DFT results

Within r2SCAN ΔSCF on r2SCAN+rVV10 geometries, a surface Ir atom (bonded to 9 Ir, and to O of the adsorbate; 1.2 Å below the adsorbate-free surface's top heavy atom; one of 3 alike) beside intact adsorbed Ti(OMe)4 on Ir(111)-(2×2)-O (θ = 1/4, fcc sites) (coverage 0.98 per nm²) (remark: its lab check passed, but had no case like this; a bond of the surface opens) is found to have an Ir 4f7/2 binding energy (referenced to the Fermi level, calibrated to one measured line) of 60.77 eV, a ΔBE(Ir 4f7/2) vs. the substrate peak of -0.04 eV, an initial-state Ir 4f7/2 chemical shift referenced to the substrate signal of -0.07 eV and a final-state component of the Ir 4f7/2 CLS (referenced to the substrate line) of 0.03 eV.